DFT results

With PET-OMAD-S (machine-learned potential), we obtain for Na$_2$Li$_2$SrP$_2$ (R$\bar{3}$m) a bulk elastic modulus of 35 GPa.
Calculations on CaRhO6I (P312) with r2SCAN meta-GGA yield a ρ of 5.231 g/cc, a ⟨d$_{NN}$⟩ of 1.973 angstrom, an a-axis lattice constant of 5.178 angstrom, a cell length c of 5.003 angstrom and a ⟨d$_{NN}$⟩ (Ca site, 6-fold coordination) of 2.370 angstrom.